amorphous WO3 with 4.1 OH per nm² (a model of tungsten's native oxide), reaction [C4H12NSi]H* + Hf(NMe2)4 → [C4H12NSi]Hf(NMe2)3* + HNMe2 (Hf(NMe2)4 = tetrakis(dimethylamido)hafnium) at a full inhibitor layer of bis(dimethylamino)dimethylsilane (bound by SiMe2(NMe2)2 + 2 H* → SiC4H13N* + C2H7N; 2.0 per nm²), less one molecule per cell,, 1.46 nm² cell, gas at 10 Pa by transition-state theory on optB88-vdW//r2SCAN+rVV10 (remark: not checked against measurements; one patch of a glass that a learned potential made; with estimated vibrations) => log10 of the net rate per site in s⁻¹, ignoring competing reactions (150 °C) -1.9, log10 of the net rate per site in s⁻¹, ignoring competing reactions (250 °C) -2.3, log10 of the net rate per site in s⁻¹, ignoring competing reactions (350 °C) -2.5
low-density amorphous InGaZnO4 (5.24 g/cm³), Zn atom (bonded to 4 O at 1.87 to 2.23 Å), defect-free, quenched sample 7 by DFT (r2SCAN) (remark: such values missed their lab check; a learned potential made the glass) => quadrupole coupling C_Q of ⁶⁷Zn -31.6 MHz, field-gradient asymmetry η 0.86
surface-hydroxylated α-Al2O3(0001) with bridge-bonded OH at an areal density of 15.3 nm⁻², band of the O-H stretch of OH bonded to two Al (the higher in wavenumber of 2 such; 3 modes per cell) at the reacting site before the step O-H* + MoCl5 → O-MoCl4* + HCl, 1.4 nm² cell by DFT-PBEsol => mean length of the stretching bonds 0.968 Å
YAgSn [P6_3mc, hexagonal], r2SCAN structure by r2SCAN + Boltzmann transport with a constant relaxation time (remark: this method missed its lab check on Hall coefficients for a constant mean free path; the mean Hall coefficient's sign depends on the scattering that is assumed; so anisotropic that a polycrystal's value can lie far from the mean) => ordinary weak-field Hall coefficient at 295 K (negative if electron-like) (field along a) 43.4 ×10⁻¹⁰ m³/C, ordinary weak-field Hall coefficient at 295 K (negative if electron-like) (field along c) 70.6 ×10⁻¹⁰ m³/C, ordinary weak-field Hall coefficient at 295 K (negative if electron-like) (averaged over directions) 52.5 ×10⁻¹⁰ m³/C